Calculated properties

Calculations on the lead aluminum titanium oxide PbAl2TiO6 (space group I-42m, tetragonal) with PBEsol yield a volume of 10.0 Å³/atom.